We ran HISS on a vacancy on the Si site near the interface of the Hf₀.₅Zr₀.₅O₂/SiO₂ layers on Si(001) (7.2 Å inside the Si from Si/SiO₂ interface 1 (top (001) face of Si), site with 4 bonds to Si) (remark: one site in one model; a nearby site is lower; a lower state of another sort isn't counted; the defect moves or rebonds away from this site; the same calculation in HSE06 missed its lab check) and found that its E(0/-1) − E_V, with E_V of Si is 0.69 eV.